Simulation summary

crystal & space group & system & method & remark & defect formation enthalpy ΔH$_{f}$ [eV] \\
\hline
Y$_{8}$As$_{4}$P$_{3}$S & R$\bar{3}$m & neutral As$_\text{P}$ center, 32-atom cell, from the pure elements & HSE06 & doubtful: it includes the strain energy of another functional's geometry & 0.13 \\
VSbO5 & C2/c & neutral V vacancy, 28-atom cell, from the pure elements & r²SCAN+D3(BJ)-ATM & doubtful: it includes the strain energy of another functional's geometry & 13.69 \\
Sn$_{2}$Ge$_{2}$S$_{3}$Se$_{5}$ & P3m1 & neutral Sn$_\text{Ge}$ center (next to 6 Se), 36-atom cell, from the pure elements & rVV10 & - & -0.61 \\
La$_{2}$Pd$_{2}$Cu & Immm & neutral Va$_\text{La}$ center, 40-atom cell, from the pure elements & r²SCAN+SOC & doubtful: it includes the strain energy of another functional's geometry & 1.72 \\
Cu2Cr3AsS8 & R-3m & neutral As-on-Cr antisite, 28-atom cell, from the pure elements & PBEsol & - & 1.65 \\
Sr$_{3}$PdSn$_{3}$Bi$_{2}$ & P31m & neutral Va$_\text{Sn}$ center, 27-atom cell, from the pure elements & r2SCAN & - & 0.43 \\
TaMoS$_{3}$Se & P$\bar{3}$m1 & neutral Va$_\text{Mo}$ center, 36-atom cell, from the pure elements & rVV10 & - & 5.14 \\
TaNbV$_{2}$O$_{10}$ & P1 & neutral Va$_\text{V}$ center (5-fold site), 28-atom cell, from the pure elements & PBEsol & doubtful: it relaxed to a cell whose proportions differ from the given one's by over 8% & 11.55 \\
Pb$_{7}$S$_{3}$Se$_{3}$Te & P1 & neutral Te$_\text{i}$ center, 28-atom cell, from the pure elements & r²SCAN+rVV10 & doubtful: it includes the strain energy of another functional's geometry & 2.09 \\
ordered In$_{0.75}$Ga$_{0.25}$P & P$\bar{4}$m2 & neutral Va$_\text{In}$ center (site 1 of 2), 32-atom cell, from the pure elements & LDA & doubtful: it includes the strain energy of another functional's geometry & 4.35 \\
MgCu$_{2}$SnTe$_{4}$ & P$\bar{4}$2m & neutral Te$_\text{Sn}$ center, 32-atom cell, from the pure elements & r²SCAN+SOC & doubtful: it includes the strain energy of another functional's geometry & 1.55 \\
tetragonal RbKMg2Bi2 intermetallic & P4mm, no. 99 & neutral K on the Rb site, 24-site supercell, all Δμ = 0 relative to the elemental phases & LDA & doubtful: it includes the strain energy of another functional's geometry & 0.05 \\
HfPd$_{2}$In & P4/mmm & neutral In$_\text{Pd}$ center, 32-atom cell, from the pure elements & r2SCAN & - & 1.54 \\
AgSn$_{5}$ & Fmmm & neutral Va$_\text{Ag}$ center, 24-atom cell, Ag-rich & LDA & doubtful: it includes the strain energy of another functional's geometry & 0.21 \\
GaAl6P2As5 & R3m & neutral As vacancy (site 3 of 5), 42-atom cell, from the pure elements & BEEF-vdW & doubtful: it includes the strain energy of another functional's geometry & 3.71 \\
La5AgSn2 & I4/mmm & neutral La-on-Sn antisite, 32-atom cell, from the pure elements & PET-MAD-S 1.6 (machine-learned potential) & - & 2.18 \\